Computed values

1. (101) surface of α-cristobalite SiO$_2$ with a single-silanol density of 4.9 nm⁻², In atom (bonded to 2 C and Cl, and to O of the surface) of intact adsorbed InMe2Cl, coverage 0.61 × 10¹⁴ cm⁻²: r2SCAN ΔSCF on r2SCAN+rVV10 geometries (remark: not checked against measurements) core-level In 3d5/2 binding-energy shift (relative to In bonded to 2 C and Cl in gaseous InMe2Cl) -0.84 eV, initial-state part of the In 3d5/2 shift (relative to In bonded to 2 C and Cl in gaseous InMe2Cl) -0.14 eV, final-state (screening) part of the In 3d5/2 shift (relative to In bonded to 2 C and Cl in gaseous InMe2Cl) -0.70 eV
2. C-type (bixbyite) In$_2$O$_3$(111) without adsorbates, surface In atom (bonded to 4 O, and to 2 F of the adsorbate; 1.0 Å below the adsorbate-free surface's top heavy atom) beside reacted WF6 (split into F5W (on In and O) and F (on In)), coverage 0.56 × 10¹⁴ cm⁻²: r2SCAN ΔSCF on r2SCAN+rVV10 geometries (remark: its lab check passed, but had no case like this; other products may be lower) In 3d5/2 chemical shift referenced to the substrate's own In 3d5/2 line 0.43 eV, ΔBE_initial(In 3d5/2) vs. substrate peak 0.21 eV, In 3d5/2 core-level shift from the substrate line (final-state part only) 0.22 eV